First-principles data

| Crystal | Functional | Remark | Schottky barrier to the conduction band [eV] | Schottky barrier to the valence band [eV] |
|---|---|---|---|---|
| P-6m2 WN(10-10) on P-42m AgIn5Se8(001) | r²SCAN+rVV10 with HSE06 band edges | this method failed a lab check: a barrier's change between two metals on one substrate | 0.267 | 0.914 |
| Cu(100) (Fm3̄m) contact on CaTe(100) (Fm3̄m) | r²SCAN+rVV10 with HSE06 band edges | this method failed a lab check: a barrier's change between two metals on one substrate | 0.590 | 1.43 |
| Fm-3m InTe(111) on R-3m TlErS2(0001) | r²SCAN+rVV10 with HSE06 band edges | this method failed a lab check: a barrier's change between two metals on one substrate; 4f levels left out | 1.57 | 0.245 |
| Ru(101̄1) (P6₃/mmc) contact on Bi₂Se₃O₁₀(110) (C2/c) | r²SCAN+rVV10 with HSE06 band edges | this method failed a lab check: a barrier's change between two metals on one substrate | 1.71 | 2.98 |